| Compound | Space group | Functional | Remark | Result |
|---|---|---|---|---|
| MgNiO2 | Imma, no. 74 | Boltzmann equation in r²SCAN+U | without scattering by spins | ratio of the best direction's lattice thermal conductivity to the worst's at 300 K by the Boltzmann equation in r2SCAN+U 1.08; lattice thermal conductivity in its worst direction at 300 K by the Boltzmann equation in r2SCAN+U 35.48 W/(m K); mean lattice thermal conductivity at 300 K by the Boltzmann equation in r2SCAN+U 37.43 W/(m K); mean lattice thermal conductivity in r2SCAN+U at 300 K in grains of 20 nm 7.1 W/(m K) |
| Ta2V4O9 | P3c1, no. 158 | Boltzmann equation in r²SCAN+U | without scattering by spins | ratio of the best direction's lattice thermal conductivity to the worst's at 300 K by the Boltzmann equation in r2SCAN+U 1.06; lattice thermal conductivity in its worst direction at 300 K by the Boltzmann equation in r2SCAN+U 11.97 W/(m K); mean lattice thermal conductivity at 300 K by the Boltzmann equation in r2SCAN+U 12.21 W/(m K); mean lattice thermal conductivity in r2SCAN+U at 300 K in grains of 50 nm 4.3 W/(m K) |
| Cs5Tl3Ni8Cr12O48 | R3, no. 146 | Boltzmann equation in r²SCAN+U | without scattering by spins | ratio of the best direction's lattice thermal conductivity to the worst's at 300 K by the Boltzmann equation in r2SCAN+U 1.01; lattice thermal conductivity in its worst direction at 300 K by the Boltzmann equation in r2SCAN+U 0.75 W/(m K); mean lattice thermal conductivity at 300 K by the Boltzmann equation in r2SCAN+U 0.76 W/(m K) |
| BaCuO2(O2) | P-1, no. 2 | Boltzmann equation in r²SCAN+U | without scattering by spins | ratio of the best direction's lattice thermal conductivity to the worst's at 300 K by the Boltzmann equation in r2SCAN+U 1.53; lattice thermal conductivity in its worst direction at 300 K by the Boltzmann equation in r2SCAN+U 2.14 W/(m K); mean lattice thermal conductivity at 300 K by the Boltzmann equation in r2SCAN+U 2.65 W/(m K) |
| Fe4O3F5 | Cmcm | Boltzmann equation in r²SCAN+U | without scattering by spins | ratio of the best direction's lattice thermal conductivity to the worst's at 300 K by the Boltzmann equation in r2SCAN+U 1.41; lattice thermal conductivity in its worst direction at 300 K by the Boltzmann equation in r2SCAN+U 5.82 W/(m K); mean lattice thermal conductivity at 300 K by the Boltzmann equation in r2SCAN+U 6.84 W/(m K); mean lattice thermal conductivity in r2SCAN+U at 300 K in grains of 50 nm 4.8 W/(m K) |
| BaCuO2 | Cmcm, no. 63 | Boltzmann equation in r²SCAN+U | without scattering by spins | ratio of the best direction's lattice thermal conductivity to the worst's at 300 K by the Boltzmann equation in r2SCAN+U 1.92; lattice thermal conductivity in its worst direction at 300 K by the Boltzmann equation in r2SCAN+U 4.12 W/(m K); mean lattice thermal conductivity in r2SCAN+U at 300 K 5.60 W/(m K) |
| MoBO3 | P63/m, no. 176 | Boltzmann equation in r²SCAN+U | without scattering by spins | ratio of the best direction's lattice thermal conductivity to the worst's at 300 K by the Boltzmann equation in r2SCAN+U 1.64; lattice thermal conductivity in r2SCAN+U at 300 K in the worst direction 22.9 W/(m K); mean lattice thermal conductivity at 300 K by the Boltzmann equation in r2SCAN+U 27.75 W/(m K) |
| CuTi2O5 | C2/c, no. 15 | Boltzmann equation in r²SCAN+U | without scattering by spins | ratio of the best direction's lattice thermal conductivity to the worst's at 300 K by the Boltzmann equation in r2SCAN+U 1.41; lattice thermal conductivity in its worst direction at 300 K by the Boltzmann equation in r2SCAN+U 4.76 W/(m K); mean lattice thermal conductivity at 300 K by the Boltzmann equation in r2SCAN+U 5.45 W/(m K); mean lattice thermal conductivity in r2SCAN+U at 300 K in grains of 50 nm 3.9 W/(m K) |
| ilmenite NiTiO3 | R-3, no. 148 | Boltzmann equation in r²SCAN+U | without scattering by spins | ratio of the best direction's lattice thermal conductivity to the worst's at 300 K by the Boltzmann equation in r2SCAN+U 1.05; lattice thermal conductivity in its worst direction at 300 K by the Boltzmann equation in r2SCAN+U 12.01 W/(m K); mean lattice thermal conductivity in r2SCAN+U at 300 K 12.2 W/(m K) |
| ZrWO4 | I41/amd, no. 141 | Boltzmann equation in r²SCAN+U | without scattering by spins | ratio of the best direction's lattice thermal conductivity to the worst's at 300 K by the Boltzmann equation in r2SCAN+U 1.02; lattice thermal conductivity in its worst direction at 300 K by the Boltzmann equation in r2SCAN+U 14.37 W/(m K); mean lattice thermal conductivity at 300 K by the Boltzmann equation in r2SCAN+U 14.48 W/(m K) |
| Tm2Cu(SO4)2(TeO3)2 | P-1, no. 2 | Boltzmann equation in r²SCAN+U | without scattering by spins | ratio of the best direction's lattice thermal conductivity to the worst's at 300 K by the Boltzmann equation in r2SCAN+U 1.66; lattice thermal conductivity in its worst direction at 300 K by the Boltzmann equation in r2SCAN+U 1.49 W/(m K); mean lattice thermal conductivity in r2SCAN+U at 300 K 2.00 W/(m K) |
| Ba2MnTaO6 | I4/mmm, no. 139 | Boltzmann equation in r²SCAN+U | without scattering by spins | ratio of the best direction's lattice thermal conductivity to the worst's at 300 K by the Boltzmann equation in r2SCAN+U 1.45; lattice thermal conductivity in its worst direction at 300 K by the Boltzmann equation in r2SCAN+U 5.28 W/(m K); mean lattice thermal conductivity in r2SCAN+U at 300 K 6.90 W/(m K) |
| Hf2MoO6 | P-1 | Boltzmann equation in r²SCAN+U | without scattering by spins | ratio of the best direction's lattice thermal conductivity to the worst's at 300 K by the Boltzmann equation in r2SCAN+U 1.67; lattice thermal conductivity in its worst direction at 300 K by the Boltzmann equation in r2SCAN+U 15.01 W/(m K); mean lattice thermal conductivity at 300 K by the Boltzmann equation in r2SCAN+U 19.37 W/(m K) |
| Mg2VO3 | C2/m, no. 12 | Boltzmann equation in r²SCAN+U | without scattering by spins | ratio of the best direction's lattice thermal conductivity to the worst's at 300 K by the Boltzmann equation in r2SCAN+U 1.25; lattice thermal conductivity in its worst direction at 300 K by the Boltzmann equation in r2SCAN+U 21.82 W/(m K); mean lattice thermal conductivity at 300 K by the Boltzmann equation in r2SCAN+U 24.64 W/(m K); mean lattice thermal conductivity in r2SCAN+U at 300 K in grains of 20 nm 8.5 W/(m K) |